DFT results

GdSbTe$_{3}$ (space group R3m) / r2SCAN / shear modulus of elasticity 16 GPa / modulus of elasticity 39 GPa
F$_{6}$InSc (space group R-3) / r2SCAN / shear modulus of elasticity 23 GPa / modulus of elasticity 43 GPa
Ta3Mn2 (space group P4/mmm) / r2SCAN / shear modulus of elasticity 112 GPa / modulus of elasticity 291 GPa
KInTe2 (space group I4/mcm) / r2SCAN / shear modulus of elasticity 11.8 GPa / modulus of elasticity 29.2 GPa
Zr6C3O2 (space group C2/m) / r2SCAN / shear modulus of elasticity 117 GPa / modulus of elasticity 292 GPa
Sr6N3ClF2 (space group P-3m1) / r2SCAN / shear modulus of elasticity 36 GPa / modulus of elasticity 89 GPa
AlSn$_{2}$Zr$_{5}$ (space group I4/mcm) / r2SCAN / shear modulus of elasticity 57 GPa / modulus of elasticity 146 GPa
O$_{8}$P$_{2}$Sn$_{3}$ (space group P2$_{1}$/c) / r2SCAN / shear modulus of elasticity 12 GPa / modulus of elasticity 29 GPa
ReSeTe (space group F-43m) / r2SCAN+rVV10 / shear modulus of elasticity 52 GPa / modulus of elasticity 130 GPa
Mo$_{2}$O$_{8}$ScTl (space group P-3m1) / r2SCAN / shear modulus of elasticity 19 GPa / modulus of elasticity 49 GPa
monoclinic MoO$_{6}$Y$_{2}$ / r2SCAN / shear modulus of elasticity 57 GPa / modulus of elasticity 149 GPa
CrGdO$_{3}$ (space group Pnma) / r2SCAN+U / shear modulus of elasticity 102 GPa / modulus of elasticity 262 GPa
NbNiSi2 (space group P4/nmm) / r2SCAN / shear modulus of elasticity 124 GPa / modulus of elasticity 304 GPa
Cu$_{7}$Ge (space group Fm-3m) / r2SCAN / shear modulus of elasticity 49 GPa / modulus of elasticity 133 GPa
LiO$_{4}$RbZn$_{3}$ (space group Cm) / r2SCAN / shear modulus of elasticity 44 GPa / modulus of elasticity 114 GPa
GdPdSi$_{3}$ (space group I4mm) / r2SCAN+rVV10 / shear modulus of elasticity 49 GPa / modulus of elasticity 129 GPa
AsNOTh$_{2}$ (space group P3m1) / r2SCAN / shear modulus of elasticity 74 GPa / modulus of elasticity 188 GPa
NRe$_{2}$Zr$_{4}$ (space group Fd-3m) / r2SCAN / shear modulus of elasticity 83 GPa / modulus of elasticity 218 GPa
Ca2La3N4 (space group C2/m) / LDA / shear modulus of elasticity 50 GPa / modulus of elasticity 126 GPa
Ni$_{4}$O$_{9}$P$_{2}$ (space group P2$_{1}$/c) / r2SCAN+U / shear modulus of elasticity 63 GPa / modulus of elasticity 165 GPa
S$_{2}$TeY$_{4}$ (space group R-3m) / r2SCAN+rVV10 / shear modulus of elasticity 41 GPa / modulus of elasticity 104 GPa
Ruddlesden-Popper Fe$_{2}$O$_{6}$Sr$_{3}$ (space group I4/mmm) / r2SCAN+U / shear modulus of elasticity 60 GPa / modulus of elasticity 155 GPa
ScNi5 (space group P6/mmm) / r2SCAN / shear modulus of elasticity 86 GPa / modulus of elasticity 221 GPa
GaN$_{4}$PZn$_{2}$ (space group I-4) / r2SCAN / shear modulus of elasticity 110 GPa / modulus of elasticity 279 GPa